ωB97M-V//ωB97X-D3(BJ) run on encounter complex in the gas-phase protolytic reaction of PtCl2(CO)2 with H2O2 yielding Pt(OOH)Cl(CO)2 and HCl, singlet spin state (remark: not checked against measurements) finished: H_rel (298 K, separated reactants as zero) = -29.0 kJ mol⁻¹
ωB97M-V//ωB97X-D3(BJ) run on Mo(CH3)2Cl2···Al(CH3)2Cl product complex formed by gas-phase ligand exchange between Mo(CH3)Cl3 and Al(CH3)3, S = 1 (remark: not checked against measurements) finished: H_rel (298 K, separated reactants as zero) = -138.8 kJ mol⁻¹
ωB97M-V//ωB97X-D3(BJ) run on pre-reaction complex of the gas-phase ligand exchange WOF4 + SiCl(CH3)3 → WOClF3 + SiF(CH3)3, singlet spin state (remark: not checked against measurements) finished: H_rel (298 K, separated reactants as zero) = -45.0 kJ mol⁻¹
PBE0-D3(BJ)//ωB97X-D3(BJ) run on intermediate of the gas-phase reaction Si(OCH3)3(CH2CH2CH3) + cyclo[NHSiH2NHSiH2] → Si(OCH3)2(CH2CH2CH3)(NHSiH2NHSiH2OCH3), singlet, with both the old and the new bonds; second reactant: a molecular model of a silazane ring of two Si; surface modeled: silicon nitride (remark: not checked against measurements; a structure keeps a stray imaginary mode) finished: H_rel (298 K, separated reactants as zero) = 6.6 kJ mol⁻¹